Computed values

crystal  symmetry  system  method  remark  result
ferroelectric o-phase (Pca21) Hf₀.₅Zr₀.₅O₂ (001) layer between two grounded Ti-terminated TiN (111) contacts  -  8 cation planes thick, ordered alloy, rock-salt TiN strained to fit the film, abrupt single-domain model, polarization counted from cubic fluorite, with 1/2 O removed and 1/2 N added for each outermost cation at its top interface, at the bottom electrode  RPBE on r2SCAN+rVV10 geometries  the same calculation in r2SCAN+rVV10 missed its lab check; includes any change in the interface's bonding  ΔΦB for electrons (P away from electrode − P toward electrode) 0.54 eV
4H-SiC(0001̄):H (1 ML H on the top C layer) after substitution of 9.2 H nm⁻² by F  -  reaction H(surface) + 1/2 F2(g) → F(surface) + 1/2 H2(g), 0.98 nm² cell  rev-vdW-DF2//r2SCAN+rVV10  r2SCAN+rVV10 missed its lab check on metals; a rebuilt layer, which a real surface needn't reach; on the hexagonally stacked one of this polytype's two terraces; this coverage is unstable against its neighbours, or a lower structure was missed  average ΔE of reaction over the coverage range from zero to the present coverage -2.49 eV
unpassivated clean GaSb(110) surface  -  reaction Mg (adatom) + Ga (top layer) → Mg (top layer) + Ga (adatom) (incorporation of an adatom), 1.58 nm² cell  r2SCAN+rVV10  -  Bader charge of the Mg atom in the top layer 1.49 e
amorphous 1:3:6 indium-gallium-zinc oxide  -  O atom (bonded to 1 Ga and 2 Zn; to 1 Ga and 3 Zn without the defect; 3.41 Å from the defect) at interstitial H (charge +1; as a hydroxyl; nearest metals Zn at 2.4 Å, Zn at 2.4 Å, Zn at 2.6 Å, Ga at 2.8 Å and Zn at 2.8 Å)  HSE06 on r2SCAN geometries  such values missed their lab check; a learned potential made the glass; includes a lasting rearrangement of the glass; the sign means little, as η is near 1  C_Q (e²qQ/h) of ¹⁷O 4.93 MHz
unpassivated clean GaAs(110) surface  -  reaction CCl4(g) → CCl3* + Cl* (dissociative adsorption; CCl3 goes to the As atom and Cl to the Ga atom) at two bonded surface atoms (bare Ga and bare As), 1.35 nm² cell  HSE06-D3(BJ)//r2SCAN+rVV10  r2SCAN+rVV10 missed its lab check on barriers  surface reaction barrier from the adsorbed reactant, E_act 0.73 eV; transition-state energy relative to the separated reactants 0.16 eV; barrier for the reverse reaction 2.47 eV; overall energy barrier (largest rise from any state to a later one) 0.73 eV
cubic Sc₂O₃  Ia3̄  complex of a Sc vacancy and a N substitutional on O, charge -3, C1 symmetry  PBEsol at r2SCAN's lattice  the defect has a further local mode, which wasn't calculated  interatomic distance d_N–Sc from the defect N, averaged over 3 adjacent Sc atoms 2.093 Å
SiHCl₃* → SiHCl₂* + Cl* on Ta-precovered, Si-terminated TaSi₂(101̄2) (17.7 Ta/nm²)  -  1.53 nm² cell  optB88-vdW//rev-vdW-DF2  the same calculation in rev-vdW-DF2 missed its lab check on clean surfaces' barriers; the layer has a lower arrangement that the search missed; the saddle is mainly another motion than the bond's breaking; further bonds break past the saddle  transition-state energy referenced to the vapor-phase reactant -0.95 eV
fluorinated β-Ga2O3(010), with 2.9 terminal F and 8.7 bridging F per nm²  -  etch step *GaF3 + *O + HF(g) + H2O(g) → *GaF3-F + *O-H + H2O(g) (HF splitting its H-F bond over GaF3 and O, with H2O as the proton's relay), 1.37 nm² cell  RPBE//r2SCAN+rVV10  not checked against measurements; a barrierless path may exist; a higher saddle may lie on the way; the product is barely a minimum; the saddle covers only a later part of the step; the saddle covers only part of the step; the surface is metastable, as it has a lower form  energy barrier for the back reaction from the adsorbed product complex 0.05 eV
clean Pt(111) single-crystal surface  -  ordered monolayer of the sulfonic acid C4H10O3S (R-SO3H → RSO3* + ½ H2, R = butyl), 5 molecules per nm², 1 per cell  rev-vdW-DF2  this kind of calculation missed its lab check; such changes were mostly too negative; includes a rearrangement of the surface  work function difference (coated minus uncoated) -2.49 eV
dangling bond of O3≡Ge• type near the Ge(110)/GeO₂ interface  -  2.0 Å into the amorphous GeO2 from interface 2  HSE06 hybrid DFT  one site in one model; one charge is only metastable; this method missed its lab check; includes rebonding  mass-weighted distortion ΔQ (+1/0) 16.0 amu^½ Å
the reaction CH3C(O)CHCCH* → CH2C(O)CHCCH* + H* on Sc/Si-terminated ScSi(010) (axes c < a < b)  -  -  r2SCAN+rVV10//rev-vdW-DF2  not checked against measurements  ΔE of reaction with adsorbates at infinite separation 0.15 eV
FE PbZr₀.₅Ti₀.₅O₃ (tetragonal, P4mm, (001) orientation) contacted on both sides by TiC(001) electrodes shorted together  -  16 cation planes thick, ending in (Zr,Ti)O2 below and PbO above, ordered alloy, rock-salt TiC strained to fit the film, abrupt single-domain model, polarized away from the top interface, planes counted from the interface that the polarization points away from  r2SCAN+rVV10  not checked against measurements; the electrode is strained by up to 7.7%  polar cation–anion offset (out of plane, cation plane no. 1) 0.42 Å; polar cation–anion offset (out of plane, cation plane no. 2) 0.28 Å; polar cation–anion offset (out of plane, cation plane no. 3) 0.40 Å; polar cation–anion offset (out of plane, cation plane no. 4) 0.30 Å; polar cation–anion offset (out of plane, cation plane no. 5) 0.39 Å; polar cation–anion offset (out of plane, cation plane no. 6) 0.30 Å